SbSiTe₃ (space group R3̄, rhombohedral), absolute temperature 600 K
functional: r²SCAN+rVV10
lattice thermal conductivity κ_L: 1.0 W m-1 K-1
isotopically pure lattice thermal conductivity: 1.0 W m-1 K-1
lattice thermal conductivity at a grain size of 100 nm: 0.84 W m-1 K-1
phononic thermal diffusivity: 0.82 mm²/s
isochoric heat capacity per unit volume: 1.26 MJ/(m³ K)
heat-capacity-weighted relative anharmonic linewidth (% of phonon frequency): 4.1

B₂AsP (space group P4̄m2, tetragonal)
functional: r2SCAN meta-GGA
heat of formation: -0.28 eV per atom

AuO (space group C2/c), at 600 K
functional: r2SCAN meta-GGA
median mean free path Λ of thermal energy carriers: 18 nm
κ-weighted median phonon speed: 1.8 km/s
median relaxation time of heat-carrying phonons: 10 ps

Na₂SrP₄O₁₂ (space group P4/nbm, tetragonal), n-type carriers
functional: HSE06 + spin-orbit coupling
S (600 K, doping 1e+18 cm⁻³): -494 uV/K
S (600 K, doping 1e+19 cm⁻³): -299 uV/K
S (600 K, doping 1e+20 cm⁻³): -125 uV/K